DFT results

Ba2Ca(BO3)2 (space group C2/m) | r2SCAN meta-GGA | bulk elastic modulus: 86 GPa